First-principles data

With r²SCAN+U, we obtain for Cs4Fe5Ge4O24Si3 (#2) a modulus of elasticity in shear of 15 GPa and an E of 40 GPa.
With r²SCAN+rVV10, we obtain for Hf3MnSe7 (#12) a ΔHf of -1.42 eV per atom.
Calculations on O6PbSbTa (#149) with HSE06 hybrid DFT yield a computed Eg^dir of 3.13 eV and a computed SOC-corrected band gap of 3.08 eV.
With HSE06+D3, we obtain for AgAsCu2S4 (#31) a ΔHf of -0.23 eV per atom.
With r2SCAN meta-GGA, we obtain for Sr2ZnGe3(PO4)6 (P1) a modulus of elasticity in shear of 49 GPa and an E of 120 GPa.
With r2SCAN meta-GGA, we obtain for AlI3O9 (#173) a self-trapping energy of the hole polaron of 0.65 eV and a STH level depth of 2.05 eV.
Calculations on AgBa2O3 (#12) with r²SCAN+rVV10 yield a V/N of 17.9 Å³/atom.
Calculations on Ba4Fe6O12Se (#217) with r²SCAN+U+rVV10 yield a V/N of 20.8 Å³/atom.
With r2SCAN meta-GGA, we obtain for iridarsenite (As2Ir) a ΔHf of -0.56 eV per atom.
Calculations on LiSc12(NH)(NH2)5F30 (P1) with r2SCAN meta-GGA yield a STH level depth of 3.11 eV and a self-trapping energy of the hole polaron of 1.59 eV.
With r2SCAN meta-GGA, we obtain for GeO5Sc2 (#2) a bulk modulus B0 of 130 GPa.
With r2SCAN meta-GGA, we obtain for N3NbV (#63) a ΔHf of -1.02 eV per atom.
Calculations on Ba2GaO6Sb (#225) with r2SCAN meta-GGA (remark: no self-trapped carrier was found) yield an electron self-trapping energy of 0.00 eV.
With r2SCAN meta-GGA, we obtain for a (40-3)-oriented surface of AsGaTa (#12) a surface formation energy of 1.19 J m⁻².
Calculations on Co2Hf2Hg2Ti (#139) with r2SCAN meta-GGA yield a net magnetic moment μ of 0.29 μB per atom.
Calculations on Ag2CuO4ReTe (#19) with r2SCAN meta-GGA yield a ΔHf of -0.94 eV per atom.
With r2SCAN meta-GGA, we obtain for GeHf (#225) a volumetric mass density of 10.50 g/cm3, an energy above the lowest-energy combination of other phases of 6 meV atom⁻¹, an atomisation energy per atom of 5.81 eV per atom and a D(EF) of 0.21 per eV per atom.
Calculations on AlAs5In4 (#5) with HSE06 hybrid DFT yield a ΔHf of -0.39 eV per atom.
Calculations on a (001)-oriented surface of CaGeMgO7SiSr (#4) with band alignment in G0W0 (on r²SCAN's bands) yield an E_vac − E_VBM (G0W0, lowest-energy surface) of 5.81 eV and a G0W0 electron affinity of the most stable surface of -1.37 eV.
Calculations on CsSnF3 (Pm-3m) with r2SCAN meta-GGA yield a net magnetic moment μ of 0.00 μB per atom.
With r2SCAN meta-GGA, we obtain for MnO41Ta15 (#5) a ΔHf of -2.93 eV per atom.
With r²SCAN+rVV10, we obtain for BiMoO7V (#2) a V/N of 12.6 Å³/atom.
Calculations on a (0001)-oriented surface of O2SrTl2 (#166) with r2SCAN meta-GGA yield a surface formation energy of 0.07 J m⁻².
Calculations on Co2MoN3 (#44) with r2SCAN meta-GGA yield a V/N of 11.0 Å³/atom.